Computed values

With r²SCAN, we obtain for Hf3Au5 (P4/mmm) a computed band-gap energy of 0.0 eV.
With r²SCAN, we obtain for Fe5Al3 (Im-3m) (+2% biaxial strain in the (001) plane) a net magnetic moment μ of 1.4 μ_B/atom.
Calculations on LuWO4 (Cmmm) with PET-OMAD-S (machine-learned potential) (remark: doubtful: it relaxed to a cell whose proportions differ from the given one's by over 8%; without LO-TO splitting) yield a maximum zone-center phonon frequency (no LO-TO splitting) of 779 cm-1.
Calculations on Mo5Sb4 (I4/m) with GGA-PBEsol yield an electronic density of states near the Fermi level (within about 0.2 eV) of 0.636 states/eV per atom.